compound & space group & method & result \\
\hline
Cs2 Li2 Se4 Ti1 & C222 & r²SCAN+rVV10 & E(VB) − E(VB−1) 0.61 eV \\
Hf2Ti4Au3C3 & C2/c & r²SCAN & mean Bader effective charge Q$_B$ of Hf 1.83 e; mean Bader effective charge Q$_B$ of Ti 1.58 e; mean Bader effective charge Q$_B$ of Au -1.23 e; mean Bader effective charge Q$_B$ of C -2.11 e \\